Computed values

| formula | case | theory | remark | result |
|---|---|---|---|---|
| bare Pt(111) | reaction MoF6 → MoF5* + F*, 1.07 nm² cell, gas at 10 Pa | transition-state theory on optB88-vdW//r2SCAN+rVV10 | r2SCAN+rVV10 missed its lab check on sticking probabilities; a higher saddle may lie on the way; a structure isn't fully relaxed; its electronic state is in doubt | Arrhenius Ea of the reaction from the adsorbed state at 250 °C 1.03 eV; log k (base 10, k in s⁻¹) for the surface reaction from the adsorbed state at 250 °C 2.8; log10 of the gross forward rate per site in s⁻¹ at 250 °C, not corrected for the reverse reaction -3.8 |
| methylated amorphous SiO2 (a model of SiOCH), with 2.8 Si-CH3 and 1.4 OH per nm² | reaction OH* + HCOOH → O2CH* + H2O, 1.45 nm² cell, gas at 10 Pa | transition-state theory on HSE06-D3(BJ)//r2SCAN+rVV10 | r2SCAN+rVV10 missed its lab check on sticking probabilities; one patch of a glass that a learned potential made; the saddle covers only part of the step; the slab may have a lower form | Arrhenius Ea of the reaction from the adsorbed state at 250 °C 0.95 eV; log k (base 10, k in s⁻¹) for the surface reaction from the adsorbed state at 250 °C 2.2; common logarithm of the rate coefficient for the reverse process (per second) at 250 °C 6.2; log10 of the reaction probability at 250 °C -8.0 |
| amorphous HfO2 with 6.7 OH per nm² | reaction [C4H10O3Si]H* + HfCp(NMe2)3 → [C4H10O3Si]Hf(C5H5)(NMe2)2* + HNMe2 (HfCp(NMe2)3 = (cyclopentadienyl)tris(dimethylamido)hafnium) at a full inhibitor layer of butyltrihydroxysilane (bound by Si(nBu)(OH)3 + OH* → SiC4H11O3* + H2O; 4.2 per nm²), 1.19 nm² cell, gas at 10 Pa | transition-state theory on HSE06-D3(BJ)//r2SCAN+rVV10 | not checked against measurements; from a constrained structure, not a true saddle; one patch of a glass that a learned potential made; the reference layer relaxed to a lower form; with estimated vibrations | Arrhenius Ea of the reaction from the adsorbed state at 250 °C 0.59 eV; log k (base 10, k in s⁻¹) for the surface reaction from the adsorbed state at 250 °C 2.4; log10 of the reaction probability at 250 °C -10.4 |
| bare Ru(0001) | reaction Ru(tmm)(CO)3 → C7H5O3Ru* + H* (by C-H scission; Ru(tmm)(CO)3 = tricarbonyl(trimethylenemethane)ruthenium) at a full inhibitor layer of 3-hexyne (bound by hexyne → C6H9* + ½ H2; 3.2 per nm²), 1.57 nm² cell, gas at 10 Pa | transition-state theory on r2SCAN+rVV10 | not checked against measurements; the inhibitors move aside, over an unknown barrier; with estimated vibrations | Arrhenius Ea of the reaction from the adsorbed state at 250 °C 1.76 eV; base-10 logarithm of the Arrhenius A factor for reaction from the adsorbed precursor state in s⁻¹ at 250 °C 12.5; log k (base 10, k in s⁻¹) for the surface reaction from the adsorbed state at 250 °C -4.5; common logarithm of the rate coefficient for the reverse process (per second) at 250 °C 4.2; log10 of the reaction probability at 250 °C -18.8 |
| clean copper (111) surface | reaction [C4H10O3P]* + MoO2Cl2 → Cl* + [C4H10O3P]MoO2Cl* at a full inhibitor layer of butylphosphonic acid (bound by BuPO3H2 → PC4H10O3* + ½ H2; 5.4 per nm²), 1.48 nm² cell, gas at 10 Pa | transition-state theory on rev-vdW-DF2//r2SCAN+rVV10 | not checked against measurements; a higher saddle may lie on the way; from a constrained structure, not a true saddle; the top may be a constrained point on the way into the layer; with estimated vibrations | Arrhenius Ea of the reaction from the adsorbed state at 400 °C 1.68 eV; log k (base 10, k in s⁻¹) for the surface reaction from the adsorbed state at 400 °C 0.4; log10 of the gross forward rate per site in s⁻¹ at 400 °C, not corrected for the reverse reaction -10.7 |
| Si(110), with one H on each top Si atom | reaction Si-H* + aniline → Si-NHPh* + H2, 1.25 nm² cell, gas at 10 Pa | transition-state theory on ωB97M-V//r2SCAN+rVV10 | r2SCAN+rVV10 missed its lab check on sticking probabilities; with estimated vibrations | Arrhenius Ea of the reaction from the adsorbed state at 250 °C 2.26 eV; log k (base 10, k in s⁻¹) for the surface reaction from the adsorbed state at 250 °C -10.3; common logarithm of the rate coefficient for the reverse process (per second) at 250 °C -9.0; log10 of the reaction probability at 250 °C -22.3 |
| amorphous Si₃N₄, surface groups: 4.3 NH₂/nm² + 4.3 NH/nm² | reaction N-H* + HfCl4 → N-HfCl3* + HCl at a full inhibitor layer of pivalic acid (bound by tBuCOOH + NH2* → C5H9O2* + NH3; 3.4 per nm²), less one molecule per cell,, 1.16 nm² cell, gas at 10 Pa | transition-state theory on optB88-vdW//r2SCAN+rVV10 | not checked against measurements; from a constrained structure, not a true saddle; its edge-sharing tetrahedra may be unusually reactive; one patch of a glass that a learned potential made; the slab has a lower form; the true top may be higher; with estimated vibrations | Arrhenius Ea of the reaction from the adsorbed state at 250 °C 1.85 eV; log k (base 10, k in s⁻¹) for the surface reaction from the adsorbed state at 250 °C -4.7; log10 of the reaction probability at 250 °C -10.5 |
| bare W(110) | reaction C5HF6O2* + H2 → Hhfac + H* at a full inhibitor layer of hexafluoroacetylacetone (enol) (bound by Hhfac → C5HO2F6* + ½ H2; 2.0 per nm²), 1.48 nm² cell, gas at 10 Pa | transition-state theory on rev-vdW-DF2//r2SCAN+rVV10 | r2SCAN+rVV10 missed its lab check on layers' densities and losses; the adsorbed molecule has a nearly broken bond | Arrhenius Ea of the reaction from the adsorbed state at 250 °C 1.26 eV; log k (base 10, k in s⁻¹) for the surface reaction from the adsorbed state at 250 °C 0.6 |
| hydroxylated m-ZrO₂(1̄11) with 4.5 bridging OH/nm² | reaction O-H* + Ru(tmm)(CO)3 → O-Ru(CO)3(tmm·H)* (Ru(tmm)(CO)3 = tricarbonyl(trimethylenemethane)ruthenium) at a full inhibitor layer of trimethoxy(propyl)silane (bound by Si(nPr)(OMe)3 + H* → SiC5H13O2* + CH4O; 2.3 per nm²), 1.33 nm² cell, gas at 10 Pa | transition-state theory on HSE06-D3(BJ)//r2SCAN+rVV10 | not checked against measurements; from a constrained structure, not a true saddle; with estimated vibrations | Arrhenius Ea of the reaction from the adsorbed state at 250 °C 3.76 eV; log k (base 10, k in s⁻¹) for the surface reaction from the adsorbed state at 250 °C -23.0; log10 of the reaction probability at 250 °C -36.1 |
| AlN(0001), with NH2 on three in four of the top Al atoms and NH3 on the rest, carrying the product of Mo(CO)6 → Mo(CO)5* + CO | reaction Mo(CO)5* + H2 → Mo(CO)5(H2) (which leaves the surface), 1.00 nm² cell, gas at 10 Pa | transition-state theory on ωB97M-V//r2SCAN+rVV10 | not checked against measurements; the polar slab has an unscreened field | Arrhenius Ea of the reaction from the adsorbed state at 250 °C 0.92 eV; log k (base 10, k in s⁻¹) for the surface reaction from the adsorbed state at 250 °C 2.5; common logarithm of the rate coefficient for the reverse process (per second) at 250 °C 7.6; log10 of the reaction probability at 250 °C -9.3 |
| disordered RuO2 layer on Ru(0001), with 3.8 OH per nm² (a model of ruthenium's native oxide) | reaction Ru(EtCp)2 → C14H17Ru* + H* (by C-H scission; Ru(EtCp)2 = bis(ethylcyclopentadienyl)ruthenium) at a full inhibitor layer of (dimethylamino)trimethylsilane (bound by SiMe3(NMe2) + H* → SiC3H9* + C2H7N; 2.5 per nm²), 1.57 nm² cell, gas at 10 Pa | transition-state theory on optB88-vdW//r2SCAN+rVV10 | not checked against measurements; from a constrained structure, not a true saddle; its electronic state is in doubt; one patch of a glass that a learned potential made; with estimated vibrations | Arrhenius Ea of the reaction from the adsorbed state at 250 °C 2.75 eV; log k (base 10, k in s⁻¹) for the surface reaction from the adsorbed state at 250 °C -13.9; log10 of the gross forward rate per site in s⁻¹ at 250 °C, not corrected for the reverse reaction -20.0 |
| clean molybdenum (110) surface | reaction MoO2Cl2 → MoOCl2* + O* at a full inhibitor layer of 1-hexyne (bound by BuCCH → C6H9* + ½ H2; 5.9 per nm²), less one molecule per cell,, 1.54 nm² cell, gas at 10 Pa | transition-state theory on r2SCAN+rVV10 | not checked against measurements; from a constrained structure, not a true saddle; other bonds change too; the top may be a constrained point on the way into the layer; with estimated vibrations | Arrhenius Ea of the reaction from the adsorbed state at 400 °C 0.34 eV; base-10 logarithm of the Arrhenius A factor for reaction from the adsorbed precursor state in s⁻¹ at 400 °C 12.2; log k (base 10, k in s⁻¹) for the surface reaction from the adsorbed state at 400 °C 9.7; common logarithm of the rate coefficient for the reverse process (per second) at 400 °C -13.2; log10 of the reaction probability at 400 °C -3.1 |
| amorphous Si2N2O with 1.7 NH2, 3.4 OH and 3.4 NH per nm² | reaction O-H* + MoOCl4 → O-MoOCl3* + HCl, 1.18 nm² cell, gas at 10 Pa | transition-state theory on rev-vdW-DF2//r2SCAN+rVV10 | this method missed its lab check on sticking probabilities; its edge-sharing tetrahedra may be unusually reactive; one patch of a glass that a learned potential made; the slab has a lower form | Arrhenius Ea of the reaction from the adsorbed state at 250 °C 0.28 eV; log k (base 10, k in s⁻¹) for the surface reaction from the adsorbed state at 250 °C 8.9; log10 of the reaction probability at 250 °C -0.3 |
| bare TiN(100) surface | reaction MoO2Cl2 → MoO2Cl* + Cl* at a full inhibitor layer of butanal (bound by butanal → C4H7O* + ½ H2; 5.6 per nm²), 1.78 nm² cell, gas at 10 Pa | transition-state theory on optB88-vdW//r2SCAN+rVV10 | not checked against measurements; from a constrained structure, not a true saddle; its electronic state is in doubt; the top may be a constrained point on the way into the layer; with estimated vibrations | Arrhenius Ea of the reaction from the adsorbed state at 400 °C 1.01 eV; log k (base 10, k in s⁻¹) for the surface reaction from the adsorbed state at 400 °C 4.6; log10 of the gross forward rate per site in s⁻¹ at 400 °C, not corrected for the reverse reaction -3.1 |
| amorphous TiO2 with 4.1 OH per nm² | reaction O-H* + Ru(tmm)(CO)3 → O-Ru(CO)3(tmm·H)* (Ru(tmm)(CO)3 = tricarbonyl(trimethylenemethane)ruthenium) at a full inhibitor layer of bis(dimethylamino)dimethylsilane (bound by SiMe2(NMe2)2 + H* → SiC4H12N* + C2H7N; 2.0 per nm²), 1.46 nm² cell, gas at 10 Pa | transition-state theory on HSE06-D3(BJ)//r2SCAN+rVV10 | not checked against measurements; an unconfirmed saddle; one patch of a glass that a learned potential made; with estimated vibrations | Arrhenius Ea of the reaction from the adsorbed state at 250 °C 1.46 eV; log k (base 10, k in s⁻¹) for the surface reaction from the adsorbed state at 250 °C -1.6; common logarithm of the rate coefficient for the reverse process (per second) at 250 °C 3.2; log10 of the gross forward rate per site in s⁻¹ at 250 °C, not corrected for the reverse reaction -9.6 |
| amorphous Al2O3 with 7.2 OH per nm² | reaction O-H* + AlMe3 → O-AlMe2* + CH4 (AlMe3 = trimethylaluminium) at a full inhibitor layer of bis(dimethylamino)dimethylsilane (bound by SiMe2(NMe2)2 + H* → SiC4H12N* + C2H7N; 1.8 per nm²), less one molecule per cell,, 1.11 nm² cell, gas at 10 Pa | transition-state theory on rev-vdW-DF2//r2SCAN+rVV10 | not checked against measurements; one patch of a glass that a learned potential made; the slab has a lower form; with estimated vibrations | Arrhenius Ea of the reaction from the adsorbed state at 250 °C 0.74 eV; log k (base 10, k in s⁻¹) for the surface reaction from the adsorbed state at 250 °C 6.0; common logarithm of the rate coefficient for the reverse process (per second) at 250 °C -6.9; Arrhenius activation energy for desorption of the gaseous product at 250 °C 0.13 eV; log10(k_des/s⁻¹) of the gaseous product at 250 °C 11.9; log10 of the reaction probability at 250 °C 0.0 |
| OH-covered Cu₂O(100) (5.6 bridging OH per nm²), a model for native Cu oxide | reaction O-H* + Hf(NMe2)4 → O-Hf(NMe2)3* + HNMe2 (Hf(NMe2)4 = tetrakis(dimethylamido)hafnium) at a full inhibitor layer of 3-hexyne (bound by hexyne + H* → C6H11*; 2.8 per nm²), 1.43 nm² cell, gas at 10 Pa | transition-state theory on optB88-vdW//r2SCAN+rVV10 | not checked against measurements; with estimated vibrations | Arrhenius Ea of the reaction from the adsorbed state at 250 °C 2.00 eV; log k (base 10, k in s⁻¹) for the surface reaction from the adsorbed state at 250 °C -9.4; common logarithm of the rate coefficient for the reverse process (per second) at 250 °C 13.0; log10 of the reaction probability at 250 °C -22.1 |
| amorphous Ta2O5 with 4.7 OH per nm², carrying the product of Mo(CO)6 → Mo(CO)5* + CO | reaction Mo(CO)5* + H2 → Mo(CO)5(H2) (which leaves the surface), 1.27 nm² cell, gas at 10 Pa | transition-state theory on ωB97M-V//r2SCAN+rVV10 | not checked against measurements; one patch of a glass that a learned potential made; the slab has a lower form | Arrhenius Ea of the reaction from the adsorbed state at 250 °C 0.72 eV; log k (base 10, k in s⁻¹) for the surface reaction from the adsorbed state at 250 °C 5.8; common logarithm of the rate coefficient for the reverse process (per second) at 250 °C 8.9; Arrhenius activation energy for desorption of the gaseous product at 250 °C 0.67 eV; log10(k_des/s⁻¹) of the gaseous product at 250 °C 11.7; log10 of the reaction probability at 250 °C -6.0 |